DFT results

r²SCAN gives Zn$_4$B$_6$O$_{12}$S (I-43m) a Kurtz–Perry effective second-harmonic generation coefficient d$_{KP}$ of 0.69 pm/V, a max. d$_{SHG}$ (all polarizations parallel) of 0.95 pm/V, a refractive index n of 1.806 and a Miller's delta of 0.060 pm/V.
r²SCAN gives BeZnSn2As4 (I-4) a Kurtz–Perry effective second-harmonic generation coefficient d$_{KP}$ of 77.2 pm/V, a max. d$_{SHG}$ (all polarizations parallel) of 105 pm/V and a Miller's delta of 0.052 pm/V.
r²SCAN gives GaSnIrS$_2$ (Cm) a Kurtz–Perry effective second-harmonic generation coefficient d$_{KP}$ of 105 pm/V, a max. d$_{SHG}$ (all polarizations parallel) of 161 pm/V and a Miller's delta of 0.092 pm/V.
r²SCAN predicts that wurtzite BeS (P63mc) has a Kurtz–Perry effective second-harmonic generation coefficient d$_{KP}$ of 1.66 pm/V, a max. d$_{SHG}$ (all polarizations parallel) of 3.80 pm/V and a Miller's delta of 0.027 pm/V.
r²SCAN gives Zn$_3$InAlO$_6$ (R3m) a Kurtz–Perry effective second-harmonic generation coefficient d$_{KP}$ of 1.12 pm/V, a max. d$_{SHG}$ (all polarizations parallel) of 2.51 pm/V and a Miller's delta of 0.048 pm/V.
r²SCAN predicts that CaAl2O4 (P63) has a Kurtz–Perry effective second-harmonic generation coefficient d$_{KP}$ of 0.16 pm/V, a max. d$_{SHG}$ (all polarizations parallel) of 0.37 pm/V and a Miller's delta of 0.028 pm/V.
r²SCAN gives CeHf$_3$O$_8$ (P1) a Kurtz–Perry effective second-harmonic generation coefficient d$_{KP}$ of 7.36 pm/V, a max. d$_{SHG}$ (all polarizations parallel) of 13.0 pm/V and a Miller's delta of 0.089 pm/V.
r²SCAN gives Ba₃ZnB₅O₁₀(PO₄) (BZBP) (Pmn2₁) a Kurtz–Perry effective second-harmonic generation coefficient d$_{KP}$ of 0.69 pm/V, a max. d$_{SHG}$ (all polarizations parallel) of 1.11 pm/V and a Miller's delta of 0.105 pm/V.
r²SCAN predicts that ordered Ba$_{0.5}$Sr$_{0.5}$Al$_2$O$_4$ (Imm2) has a Kurtz–Perry effective second-harmonic generation coefficient d$_{KP}$ of 0.52 pm/V, a max. d$_{SHG}$ (all polarizations parallel) of 0.70 pm/V and a Miller's delta of 0.079 pm/V.
r²SCAN predicts that ferroelectric RbH$_2$PO$_4$ has a Kurtz–Perry effective second-harmonic generation coefficient d$_{KP}$ of 0.39 pm/V, a max. d$_{SHG}$ (all polarizations parallel) of 0.65 pm/V and a Miller's delta of 0.204 pm/V.
r²SCAN predicts that Ba$_2$MgSbAs (Cmc2$_1$) has a Kurtz–Perry effective second-harmonic generation coefficient d$_{KP}$ of 10.8 pm/V, a max. d$_{SHG}$ (all polarizations parallel) of 18.2 pm/V and a Miller's delta of 0.026 pm/V.
r²SCAN gives ordered Mg$_{0.25}$Zn$_{0.75}$Te (I-42m) a Kurtz–Perry effective second-harmonic generation coefficient d$_{KP}$ of 31.9 pm/V, a max. d$_{SHG}$ (all polarizations parallel) of 43.6 pm/V and a Miller's delta of 0.148 pm/V.